Simulation summary

r2SCAN+rVV10 gives the etch step *TiI2 + *I → TiI3(g) (the Ti is an adatom, and takes I from the terrace) on Ti(0001) with 3.4 I/nm² on the terrace (surface unit cell of 1.19 nm²) (remark: not checked against measurements; r2SCAN+rVV10's magnetism here may be an artefact; the product is barely a minimum; the saddle may be that of another motion) an E<sub>a</sub>,rev (from the adsorbed products) of 0.01 eV.
ωB97M-V//ωB97X-D3(BJ) gives gaseous Fe(chd)(CO)3 (name: tricarbonyl(1,3-cyclohexadiene)iron) an E(cation, optimized) − E(cation, neutral geometry) of -0.70 eV.
DFT-HSE06 predicts that Y,Cl-codoped polar orthorhombic Hf<sub>0.5</sub>Zr<sub>0.5</sub>O<sub>2</sub> (Pca2₁) with Y on 6.25% of cation sites and Cl on 3.12% of anion sites (no applied stress, random alloy modelled by one Hf<sub>15</sub>Zr<sub>15</sub>Y<sub>2</sub>O<sub>62</sub>Cl<sub>2</sub> SQS, single-domain, axis convention: 1 the longest axis, 3 parallel to P on the fluorite-referenced branch) (remark: not checked against measurements) has a d33 of -2.4 pm/V, a d31 of -5.0 pm/V, a d32 of -2.4 pm/V, a d15 of -4.4 pm/V, a d24 of 5.4 pm/V and a clamped-film piezoelectric coefficient d33,f along c of -4.29 pm/V.
r2SCAN on HSE06 geometries gives a cobalt-for-lanthanum substitution in A-type La<sub>2</sub>O<sub>3</sub> (charge -1, spin 3/2, about C3v symmetry, nucleus: La with 8 O at 2.35 to 3.24 Å, 5.32 Å from the atom with the most spin) (remark: hardly checked against measurements for such a metal; the isotropic part lacks core polarization) an A<sub>iso</sub>(¹³⁹La) of 1.52 MHz and a b(¹³⁹La) (A∥ = a<sub>iso</sub> + 2b) of 0.42 MHz.
rev-vdW-DF2 predicts that an ordered monolayer of the thiol C6H6S (R-SH → RS* + ½ H2, R = phenyl) on bare Cu(110) (3.72 molecules per nm², 1 per cell) (remark: without the metal adatoms that real thiolates bind) has an avg. no. of bonds to substrate of 2 per molecule and an average S–Cu bond length (molecule–surface) of 2.26 Å.
RPA on r2SCAN's orbitals predicts that interstitial K in amorphous TeO<sub>2</sub> (charge state q = +1, arithmetic mean over cells) (remark: not checked against measurements; a learned potential made the glass; a lower path may be missing; from 1 of 2 cells) has a ΔE<sub>m</sub> relative to r2SCAN for migration 10 Å from the lowest site of 0.01 eV.
DD-r2SCAN gives a carbon-for-oxygen substitution in HfO<sub>2</sub> [Pca2<sub>1</sub>, No. 29] (at the O site with 3 Hf neighbors (average distance 2.10 Å), spin moment 0 μB in the 0 charge state and 1 μB in the -1 charge state, with the -1 charge state in a metastable structure) a transition level ε(0/-) measured from the VBM of 3.35 eV and a transition level ε(0/-) measured down from the CBM of 3.53 eV.
rev-vdW-DF2 gives the reaction NH3* → NH2* + H* on Ru(10-15) precovered with 2.2 tmm per nm² (1.35 nm² cell, tmm: trimethylenemethane) (remark: this method missed its lab check on clean surfaces' barriers; the layer has a lower arrangement that the search missed; counts from the reactant's rearranged layer; the top may be too high, as its layer is in a higher form than the reactant's; the search may have missed a lower arrangement of the layer; any barrier to entering the layer is left out) a TS energy vs. gas-phase reactant of -0.14 eV.
optB88-vdW on rev-vdW-DF2 geometries gives an ordered monolayer of the amine C10H6F17N (R-NH2 → RNH2*, R = 1H,1H,2H,2H-perfluorodecyl) on bare Ni(111) surface (coverage 3.21 molecules nm⁻², 1 per surface cell) (remark: this kind of calculation missed its lab check; such changes were mostly too negative; noisy by about 0.05 eV) a work function change upon coating of -1.40 eV.
r2SCAN+rVV10//rev-vdW-DF2 gives Co(acac)2 on CoAl(110) with a mixed Al/Co termination (acac: acetylacetonate) (remark: the same calculation in rev-vdW-DF2 missed its lab check on binding energies; the energy of spin polarization is rev-vdW-DF2's; the program warned about an electronic state; may be bound too weakly, as this method favours another spin; the slab's lower magnetic state isn't used) a harmonic Gibbs free energy of adsorption at 10 Pa and 200 °C of -1.61 eV, a harmonic Gibbs free energy of adsorption at 10 Pa and 300 °C of -1.22 eV and a harmonic Gibbs free energy of adsorption at 10 Pa and 400 °C of -0.84 eV.
harmonic transition-state theory on rev-vdW-DF2 gives SiH<sub>2</sub>Cl<sub>2</sub>* → SiHCl<sub>2</sub>* + H* on Cl-precovered, Si-terminated tetragonal WSi<sub>2</sub>(112) (8.0 Cl/nm²) (1.24 nm² surface supercell) (remark: this method missed its lab check on clean surfaces' barriers; the surface itself rearranges; the layer rearranges into a lower form than its reference; the layer has a lower arrangement that the search missed; counts from the reactant's rearranged layer; the top may be too high, as its layer is in a higher form than the reactant's; may include a further rebuilding of the surface) a lg(k<sub>fwd</sub>/s⁻¹) at 200 °C of -10.7, a lg(k<sub>fwd</sub>/s⁻¹) at 300 °C of -6.8 and a lg(k<sub>fwd</sub>/s⁻¹) at 400 °C of -4.0.
r2SCAN-D4/SMD//B3LYP-D4 with 12 explicit outer waters gives the reaction [Cd(H<sub>3</sub>SiO<sub>4</sub>)(H<sub>2</sub>O)<sub>5</sub>]⁺ + H<sub>3</sub>SiO<sub>4</sub>⁻ ⇌ [Cd(H<sub>3</sub>SiO<sub>4</sub>)<sub>2</sub>(H<sub>2</sub>O)<sub>4</sub>] + H<sub>2</sub>O in water (ligand, in any protonation state: silicate) (remark: the same calculation in ωB97M-V/SMD missed its lab check; the method's mean absolute error on like measurements is 2.9 log units) a log10 of the stability constant at 25 °C of 2.7.
DFT-r2SCAN predicts that a Ga atom (bonded to 4 O; 3.95 Å from the defect) at interstitial H (charge -1; as H on metal; nearest metals Zn at 1.7 Å, Zn at 1.9 Å, Zn at 2.0 Å, Zn at 3.1 Å and Zn at 3.4 Å) in amorphous oxide with a metal composition of In:Ga:Zn = 1:3:6 (remark: such values missed their lab check; a learned potential made the glass; usually not the lowest form at this charge; includes a lasting rearrangement of the glass; the sign means little, as η is near 1) has a C_Q(⁷¹Ga) of 13.6 MHz and a η (EFG) of 0.99.
DFT-r2SCAN predicts that an O atom (bonded to 2 In and 2 Zn; 2.96 Å from the defect) at an O vacancy (charge 0; the missing O was bonded to 1 In and 2 Zn; nearest metals In at 1.3 Å, Zn at 1.7 Å, Zn at 2.7 Å, Zn at 2.8 Å and Zn at 3.2 Å) in amorphous oxide with a metal composition of In:Ga:Zn = 5:1:6 (remark: not checked against measurements; a learned potential made the glass; includes a lasting rearrangement of the glass; with the core hole its sign may differ) has an O 1s XPS binding energy shift (initial-state approximation) referenced to the mean of all O sites in the defect-free film of -0.12 eV and a ΔE<sub>B</sub>(O 1s, initial state) with respect to the same site in the defect-free cell of 0.09 eV.
PBEsol on HSE06 geometries gives a vanadium-for-titanium substitution in rutile (TiO<sub>2</sub>) (charge -1, spin 1, about D2h symmetry, nucleus: Ti with 6 O at 1.89 to 2.00 Å, 2.92 Å from the atom with the most spin, mean of 2 alike) (remark: not checked against measurements) an e²qQ/h of ⁴⁷Ti of 18.4 MHz.
PBE0-D3(BJ)/SMD//B3LYP-D4 with no outer waters gives the aqueous conversion of [As(C2O4)(OH)2]⁻ (seesaw, singlet, ligand bound by 2 carboxyl O) to [AsO(C2O4)]⁻ (trigonal pyramidal, singlet, ligand bound by 2 carboxyl O) (balanced by liquid water; ligand, in any protonation state: oxalate) (remark: not checked against measurements) a ΔG⦵ at 25 °C of 11.6 kJ/mol.